r²SCAN gives AgNi2AsO6 (R3) (spins alternating (10-11) planes) a largest spin moment on one atom of 1.639 μB and an energy relative to the ferromagnetic start of 5.76 meV per Ni atom. r²SCAN predicts that NdGa2Sb (P4/mmm, tetragonal) has a magnetic moment of 0.81 μB per atom. PBEsol predicts that Sc4ZrFe5 (P4/mmm, tetragonal) has a density of states within about 0.2 eV of the Fermi level of 1.270 states/eV per atom, a spin polarisation near the Fermi level of -58.32 % and a largest spin moment on one atom of 1.016 μB. r²SCAN predicts that Cu4AgAl5 (P4/mmm, tetragonal) (remark: without LO-TO splitting) has a highest zone-center phonon of 287 cm⁻¹.